When Nb₂KCsO₆ [R3m] is calculated with r²SCAN, the me* is 1.48 m₀. We ran vdW-DF on Li2Ca4PNSe2 [I4/mmm] and found that its me* is 0.25 m₀. When CdBeGe₂P₄ [I-4] is calculated with GLLB-SC, the me* is 0.28 m₀. We ran GGA-PBEsol on TiPbSc₂O₆ [R3] and found that its me* is 2.93 m₀. We ran r2SCAN+D4 on Mg₄RbAs₃ [P4/mmm] and found that its me* is 0.38 m₀. We ran HSE on BeCa₃N₂O [P4/mmm] and found that its me* is 0.37 m₀. When AlGa₂InSb₄ [I-4] is calculated with DFT-LDA, the me* is 0.02 m₀. We ran r2SCAN+D3(BJ)-ATM on SnSi3Ge2N8 [Pm] and found that its me* is 0.36 m₀. When RaCd2P2 [P-3m1] is calculated with GGA-PBEsol, the me* is 0.07 m₀. We ran EV93 on Ba2Sr2SbBr5 [Immm] and found that its me* is 0.51 m₀. We ran r²SCAN on PbThCs₂S₄ [P2/m] and found that its me* is 0.70 m₀. We ran DFT-LDA on AlAuS₂ [Pccm] and found that its me* is 0.35 m₀.